First-principles data

Crystal	Symmetry	System	Method	Strain energy [meV per atom]	σ_uniaxial (tensile > 0) [GPa]
copper germanium sulfide (Cu₂GeS₃)	Imm2, No. 44	-2.25% uniaxial strain along [010], other dimensions held	HSE	4.040	-3.151